DFT results

r²SCAN+rVV10 run on NH2 adsorbed on AlN(0001), with NH2 on three in four of the top Al atoms and NH3 on the rest, molecular adsorption, coverage 1.00 nm⁻² (remark: the slab has an unscreened polarization field) finished: N-H(surf)···N hydrogen bond length (shortest, H···N) = 2.33 angstrom, largest-magnitude change in N-H bond length on adsorption (signed) = -0.001 angstrom
HSE06 run on monoclinic HfO₂, Bᵢ defect, spin magnetic moments of 0 and 1 μB in charge states +3 and +2, respectively, metastable in charge state +2 (remark: one charge is never the lowest (negative U); such energies were too low in their lab check) finished: E_opt (vertical), electron photoionization to the conduction band from charge +2 = 1.85 eV
ωB97X-D3(BJ) run on the gas-phase reaction Hf(CH3)2Cp2 + cyclo[NHSiH2NHSiH2] → Hf(cyclo[NSiH2NHSiH2])(CH3)Cp2 + CH4, second reactant: a molecular model of a silazane ring of two Si; surface modeled: silicon nitride (remark: a structure keeps a stray imaginary mode) finished: singlet TS entropy relative to isolated reactants (T = 298 K, p = 1 bar) = -204.1 J/(mol K), zero-point energy of the singlet transition state relative to the separated reactants = 2.2 kJ/mol
harmonic transition-state theory on r²SCAN+rVV10//rev-vdW-DF2 run on surface decomposition of CH₃O* to HCHO* + H* on the Si termination of tetragonal-phase WSi₂(112) (remark: the same calculation in rev-vdW-DF2 missed its lab check on barriers) finished: 200 °C forward rate constant, log10(k/s⁻¹) = -5.3, 300 °C forward rate constant, log10(k/s⁻¹) = -2.2, 400 °C forward rate constant, log10(k/s⁻¹) = 0.0, log₁₀(k_−1/s⁻¹), reverse step, per site with θ = 1 for each reacting adsorbate, T = 300 °C = 0.2
r²SCAN run on am-InGaZnO₄, O atom (bonded to 2 In, 1 Ga and 1 Zn; 3.10 Å from the defect) at interstitial H (charge +1; as a hydroxyl; nearest metals Zn at 2.2 Å, Zn at 2.4 Å, In at 2.5 Å, Ga at 2.7 Å and Ga at 2.8 Å) (remark: not checked against measurements; a learned potential made the glass; without the cell's charged background, about 0.2 eV higher per unit of positive charge; with the core hole its sign may differ) finished: O 1s BE shift (initial state only) vs. mean O BE of the defect-free film = 0.25 eV, defect-induced initial-state shift in the O 1s binding energy of the same atom = -0.19 eV
CCSD(T)//ωB97X-D3(BJ) run on gaseous In(OMe)2, name: dimethoxoindium (remark: not checked against measurements) finished: IE_v = 8.10 eV, IE_ad = 7.40 eV, electron affinity at the fixed neutral geometry = 2.07 eV, EA (adiabatic) = 2.63 eV, vertical detachment energy of the anion = 3.00 eV
r²SCAN molecular dynamics run on rearranged amorphous Si₃N₄ with NH₂ and NH groups, recoil ejection of NH from the surface, single trajectory, recoil energy 10.53 eV, whole NH group kicked along the outward surface normal, 2 N–Si bonds to the surface, group's N atom 2.12 Å below the topmost atom, 1.16 nm² cell, 0 K (remark: a learned potential made the glass) finished: NH center-of-mass kinetic energy along the surface normal at 57.8 fs = 1.05 eV, NH center-of-mass kinetic energy along the surface normal at 72.8 fs = 0.91 eV, NH center-of-mass kinetic energy along the surface normal at 87.8 fs = 0.83 eV
ωB97X-D3(BJ) run on gaseous GeH2(NCMe)⁻, doublet, in loosely held pieces, anion of: (acetonitrile)dihydridogermanium finished: shortest germanium–hydrogen distance = 1.620 angstrom, distance between the germanium and nitrogen atoms = 6.252 angstrom
PBEsol + Boltzmann transport run on YPd [Cmcm] (remark: the same calculation in r2SCAN missed its lab check) finished: electron mean free path λ along a at 295 K, from the ρλ product and the phonon-limited resistivity = 8.39 nm, EMFP at 295 K, ∥ b (ρλ product / phonon-limited resistivity) = 8.81 nm, electron mean free path in the c direction at 295 K, as the ρλ product over the electron-phonon resistivity = 8.54 nm, current-weighted electron MFP along a at 295 K = 9.12 nm, current-weighted electron mean free path along the b axis at 295 K = 9.13 nm, current-weighted electron MFP along c at 295 K = 9.05 nm
r²SCAN+rVV10//rev-vdW-DF2 run on the reaction Cu(dmap)2* → Cu(CH3N(CH3)CH2C(CH3)O)(dmap)* + H* on Al-terminated θ-CuAl2(001) precovered with 3.8 CH3 per nm², 1.83 nm² cell, dmap: 1-dimethylamino-2-propoxide (remark: the same calculation in rev-vdW-DF2 missed its lab check on clean surfaces' barriers; the barrier may be too high, as the path starts above the reactants' lowest state; the surface itself rearranges; the layer rearranges into a higher form than its reference, and a lower one may exist; the search may have missed a lower arrangement of the layer) finished: transition-state energy referenced to the vapour-phase reactant = -3.01 eV
ωB97M-V//r²SCAN+rVV10 run on amorphous WO₃ with 4.1 × 10¹⁴ OH/cm² (model of W native oxide), reaction [C2H3O2]* + HfCl4 → Cl* + [C2H3O2]HfCl3 at a full inhibitor layer of acetic acid (bound by AcOH + OH* → C2H3O2* + H2O; 3.4 per nm²), 1.46 nm² surface unit cell (remark: not checked against measurements; one patch of a glass that a learned potential made) finished: reaction energy from the separated reactants to the adsorbed products = -0.98 eV, reaction energy from the separated reactants to the separated products = -0.07 eV
HSE06 run on all-amorphous HfO₂-on-InGa₃Zn₂O₈ stack, Ga atom (bonded to 5 O at 1.89 to 2.03 Å; 2.1 Å from the defect's centre; 2.5 Å into the amorphous InGa3Zn2O8 from the interface) at an O vacancy (charge 0; 2.5 Å into the amorphous InGa3Zn2O8 from the interface) in a stack (remark: one small model of the interface) finished: ground-state intrinsic atomic orbital charge q_IAO of Ga = 0.86 e